Calculated properties

At the r2SCAN level, manganese nitride (Mn6N) (space group P-31m) shows a lattice parameter a of 4.417 Å, a lattice parameter c of 4.062 Å, a mass per unit volume of 8.316 g/cm³ and an avg. NN distance rNN of 1.855 Å.